Simulation summary

crystal & symmetry & theory & heat of formation [eV per atom] \\
\hline
NiPtSi4 & P21212 & TM & -0.37 \\